Simulation summary

When Ba₃Sr₂Cr₅O₁₄ in P3̄m1, #164 is calculated with r²SCAN, the net magnetization is 0.00 μB/atom.

We ran GGA-PBE on Sn2HfRuO6 in C2/m and found that its net magnetization is 0.20 μB/atom.

When LaEuRu4Al6 in P6/mmm is calculated with GGA-PBEsol, the net magnetization is 0.58 μB/atom.

When Co2HfO4 in P41 is calculated with PBE+U, the net magnetization is 0.00 μB/atom.